Simulation summary

At the r²SCAN level, VIr2 [C2/m] shows a mean distance from V to its 12 nearest neighbours of 2.684 Å.